When the reaction of H3O⁺(aq) with the SnO2 model cluster Sn(OH)3-OSn(OH)3 that hydrolyzes the Sn–O bond (1 further explicit water, etchant at 1 mol/L, hydrolysis) is calculated with ωB97M-V/SMD//B3LYP-D4 (remark: this method missed its lab check; the metal has fewer neighbors than in many solids, so may react far more easily than its film; the metal may hold too few waters; with so few waters the separated reactants lie too high, so the etchant seems too reactive; ωB97M-V's barriers on metals are below measured ones; forms with a further bridge, which can be much lower, were left out), the largest free energy barrier at 25 °C measured from the reactants or any preceding minimum is 34.7 kJ/mol and the log10(k_Eyring/s⁻¹) per bond at 25 °C with 1 mol/L etchant is 6.7.

When the breaking of the Si-C bond in a cluster model of SiC or SiCO, Si(CH2SiH3)(OH)2-CH2SiH3, by H2O in the aqueous phase (3 additional explicit water molecules, pure water, direct pathway without an adduct) is calculated with ωB97M-V/SMD//B3LYP-D4 (remark: this method missed its lab check), the largest free energy barrier at 25 °C measured from the reactants or any preceding minimum is 189.2 kJ/mol and the log10 of the reaction rate per bond in 1/s from the Eyring equation for pure water at 25 °C is -20.3.

When H3PO4-promoted Si–N hydrolysis of the silicon nitride model cluster Si(NHSiH3)F2-NHSiH3 in water (associative alternative to the lowest reaction path identified, at 1 M etchant with 3 more explicit waters) is calculated with ωB97M-V/SMD//B3LYP-D4 (remark: this method missed its lab check; ωB97M-V's Si-N barriers are far below those from measured etch rates), the largest free energy barrier at 25 °C measured from the reactants or any preceding minimum is 66.9 kJ/mol.

When Si-N bond breaking by HF(aq) together with H3O⁺(aq) in a cluster model of polysilazane or H-rich silicon nitride (SiH2(NH2)-NHSiH3) (3 extra explicit H2O, [preassociated etchant] = 1 M, associative mechanism) is calculated with ωB97M-V/SMD//B3LYP-D4 (remark: this method missed its lab check; probably overstates the barrier, as another protonated group would leave first; ωB97M-V's Si-N barriers are far below those from measured etch rates), the largest free energy barrier at 25 °C measured from the reactants or any preceding minimum is 20.9 kJ/mol and the log10 of the Eyring rate constant per bond (s⁻¹) at 25 °C and 1 M preassociated etchant is 9.1.

When the reaction of H2O2 with Si(OSiH3)3–OH (model compound for SiO2) in water that cleaves the Si–O linkage but not the reagent's O–O bond (with 3 extra explicit water molecules and 1 M etchant, via an associative route) is calculated with ωB97M-V/C-PCM//B3LYP-D4 (remark: this method missed its lab check), the largest free energy barrier at 25 °C measured from the reactants or any preceding minimum is 94.9 kJ/mol and the log10(k_Eyring/s⁻¹) per bond at 25 °C with 1 mol/L etchant is -3.8.

We ran ωB97M-V/C-PCM//B3LYP-D4 on water-induced Si–H bond rupture in Si(GeH3)2(SiH3)–H, a cluster model for SiGe, in aqueous solution (+3 explicit H2O, pure H2O, associative) (remark: this method missed its lab check) and found that its largest free energy barrier at 25 °C measured from the reactants or any preceding minimum is 150.9 kJ/mol and its log10 of the reaction rate per bond in 1/s from the Eyring equation for pure water at 25 °C is -13.6.

We ran PBE0-D3(BJ)/SMD//B3LYP-D4 on the wet-etch step in which NH3 in water breaks the Si-O bond of the SiO2 cluster model Si(OH)2F-OSiH3 (associative alternative to the lowest reaction path identified, at 1 M etchant with 3 more explicit waters) (remark: this method missed its lab check) and found that its largest free energy barrier at 25 °C measured from the reactants or any preceding minimum is 98.9 kJ/mol.

When H2PO4⁻-mediated Si–O bond scission in the SiO2 model cluster Si(OSiH3)F2-OSiH3 in water (with 3 extra explicit water molecules and 1 M etchant, via an associative route) is calculated with PBE0-D3(BJ)/SMD//B3LYP-D4 (remark: this method missed its lab check), the largest free energy barrier at 25 °C measured from the reactants or any preceding minimum is 46.5 kJ/mol and the log10(k_Eyring/s⁻¹) per bond at 25 °C with 1 mol/L etchant is 4.6.

When the aqueous cleavage of the Si-Si bond of Si(OH)-Si at a corner of a ten-atom cage cut from silicon and capped with H, as on a (111) face (a cluster model of silicon) by F⁻ (3 further explicit waters, etchant at 1 mol/L, associative path) is calculated with ωB97M-V/SMD//B3LYP-D4 (remark: this method missed its lab check), the largest free energy barrier at 25 °C measured from the reactants or any preceding minimum is 64.1 kJ/mol, the log10(k_Eyring/s⁻¹) per bond at 25 °C with 1 mol/L etchant is 1.6 and the common logarithm of the per-bond second-order rate constant k_2 in L mol⁻¹ s⁻¹ (Eyring theory, 25 °C, infinite dilution) is 1.6.

When the aqueous cleavage of the Si-O bond of Si(OH)3-OH by HO2⁻ (keeping its O-O bond) (with 3 extra explicit water molecules and 1 M etchant, via an associative route) is calculated with PBE0-D3(BJ)/SMD//B3LYP-D4 (remark: this method missed its lab check), the largest free energy barrier at 25 °C measured from the reactants or any preceding minimum is 62.8 kJ/mol and the log10(k_Eyring/s⁻¹) per bond at 25 °C with 1 mol/L etchant is 1.8.

We ran r2SCAN-D4/SMD//B3LYP-D4 on the water-induced splitting of the Si–N linkage of Si(NH2)(OH)2-NHSiH3 (a molecular model of silicon nitride) in aqueous media (+3 explicit H2O, pure H2O, associative) (remark: this method missed its lab check; ωB97M-V's Si-N barriers are far below those from measured etch rates) and found that its largest free energy barrier at 25 °C measured from the reactants or any preceding minimum is 33.8 kJ/mol and its log10 of the reaction rate per bond in 1/s from the Eyring equation for pure water at 25 °C is 6.9.

When the reaction WO2(OH)-OWO2OH + CH3COOH (aq, W-O cleavage, WO3 cluster model) (+3 explicit H₂O, c(etchant) = 1 mol/L, metal first coordinates the entering group, alternative to the most favorable path found) is calculated with ωB97M-V/C-PCM//B3LYP-D4 (remark: this method missed its lab check; the metal has fewer neighbors than in many solids, so may react far more easily than its film; the metal may hold too few waters; ωB97M-V's barriers on metals are below measured ones; forms with a further bridge, which can be much lower, were left out), the largest free energy barrier at 25 °C measured from the reactants or any preceding minimum is 65.2 kJ/mol.